Simulation summary

compound; space group; case; theory; calculated band gap [eV]; lab value
orthorhombic PbSrTi2O6; Pmm2, no. 25; on the lattice of PbSrHf2O6; PBE; 1.83; Pb0.5Sr0.5TiO3 (alloy): optical gap 3.55 eV (film)